Calculations on Li adatom on a free-standing GaSe monolayer containing a single top-layer Se vacancy with rev-vdW-DF2 on r²SCAN+rVV10 geometries (remark: the same calculation in r2SCAN+rVV10 missed its lab check; a site away from the opening is lower) yield an adsorption energy at the most stable site, relative to the isolated atom (positive = bound) of 2.09 eV and a most favorable site energy, adatom on the perfect sheet as reference of -0.87 eV.
With HSE06+rVV10 on r²SCAN+rVV10 geometries, we obtain for one Mo atom on free-standing monolayer 1H-WS2 with two S vacancies, one in each face and as close as they can be (remark: the same calculation in r2SCAN+rVV10 missed its lab check) an adsorption energy at the most stable site, relative to the isolated atom (positive = bound) of 3.49 eV, an energy of the transition state for crossing the sheet, with the free atom as zero of -0.05 eV, a most favorable site energy, adatom on the perfect sheet as reference of -2.69 eV and a ΔE_TS for passing through the sheet (ref. adatom on pristine sheet) of 0.74 eV.